Calculated properties

MgSiF6 [No. 148] / the Bethe-Salpeter equation (on r2SCAN's bands) / Bethe-Salpeter binding energy E_b of the first singlet exciton 1.986 eV / splitting between the lowest singlet and the lowest bright exciton 683 meV / splitting between the lowest singlet and the first non-dark singlet 683 meV / total oscillator strength of the lowest bright exciton 0.32 per nm³ / lowest bright exciton oscillator strength for optimally polarised light 0.5 per nm³
U2Ba4Sb3S3 [No. 187] / r²SCAN / calculated VBM–CBM gap 0.00 eV